{"compound": "Cd2SSe", "system": "sheet", "method": "HSE03", "remark": "doubtful", "electron affinity χ [eV]": 4.4}
{"compound": "cubic vanadium(II) oxide", "system": "-3% biaxial strain in the (110) plane", "method": "PBEsol", "crystal density [g/cm3]": 6.156, "avg. NN distance rNN [Å]": 2.032, "shortest center-to-vertex distance in the V coordination polyhedron [Å]": 2.032, "longest V bond length in the first coordination shell [Å]": 2.115, "relative change in the (110) interplanar spacing [%]": 4.320, "measured": "unstrained VO (rock-salt, Fm-3m): density 5.758 g/cm³ (287 K)"}
{"compound": "PdCo3Ge2Si2", "space_group": "Pm", "method": "PBEsol", "N(E) within ~0.2 eV of EF [states/eV per atom]": 0.403}
{"compound": "HfZrTa2O8", "space_group": "Pmmm", "method": "PBE+U", "N(E) within ~0.4 eV of EF [states/eV per atom]": 0.379}